Task: estimate the HSE result for the (110) surface of half-Heusler TiPtGe (F-43m) (ending in TiPtGe over TiPtGe, from the bulk band edges).
Answer: E_vac − E_CBM 3.18 eV

Q: What does HSE give for Ba2GeAs2(0 1 0) (P21/c, no. 14) (terminated by Ba over Ba and 2 As, from the bulk band edges)?
A: The ionization potential (IP) is 2.78 eV.

Task: estimate the HSE result for the Nb_{W}–Vac_{S} complex in tungstenite (WS2) (P63/mmc, no. 194).
Answer: magnetic moment (q = -1) 0 μ_B

Q: What does r2SCAN with HSE06 band edges give for a Li_{Mg} center in ilmenite-type MgGeO3 (R-3, no. 148) (in the growth that favours it most) (remark: further charges may be stable)?
A: The defect formation energy at mid-gap is 0.30 eV.

Q: What does r²SCAN give for Ba2LaCo2TaO8 (P4/mmm, no. 123)?
A: The heat of formation is -2.73 eV atom⁻¹.

Q: What does HSE give for AgMnPO4(0 1 1) (P-1, no. 2) (terminated by 4 O over Mn, from the bulk band edges)?
A: The E_vac − E_CBM is 3.76 eV.

Q: What does r2SCAN+rVV10 give for cubic antiperovskite Ba3SnO(1 1 1) (terminated by half a layer of O over Ba3Sn)?
A: The change in distance of the outermost O atoms from the slab midplane on relaxation is -0.54 Å.

Task: estimate the r2SCAN+U result for NaCrF6(0 0 1) (Pnma, no. 62) (terminated by F over 2 F and Cr).
Answer: change in distance of the outermost F atoms from the slab midplane on relaxation -0.03 Å